* reaction Rh(CH₂CHCH₂)(CH₂CHCH)* → Rh(CH₂CHCH₂)* + CH₂CHCH* on Al/Rh-terminated RhAl(110) precovered with 3.0 I per nm², cell cross-section 1.01 nm^2: rev-vdW-DF2 (remark: the barrier may be too high, as the path starts above the reactants' lowest state; the saddle has no imaginary mode on a rigid slab; the barrier may be too low, as DFT didn't follow the whole path) Rh-C bond length in the transition state (breaking bond) 2.88 Å, q_Bader(ads) at the TS -1.51 e, ZPE difference between transition state and initial state -0.06 eV
* reaction Rh(hfac)(CO)2* + O* → Rh(hfac)(CO)* + CO2* on Rh(211) precovered with 5.6 O per nm², 1.78 nm² cell, hfac: hexafluoroacetylacetonate: rev-vdW-DF2 (remark: the barrier may be too high, as the path starts above the reactants' lowest state; the barrier may be too low, as DFT didn't follow the whole path) Rh-C bond length in the transition state (breaking bond) 2.00 Å, carbon-oxygen distance in the activated complex (bond being formed) 1.66 Å, imaginary frequency of the transition state (magnitude, rigid slab) 343 cm^-1, q_Bader(ads) at the TS -1.09 e, ZPE difference between transition state and initial state -0.07 eV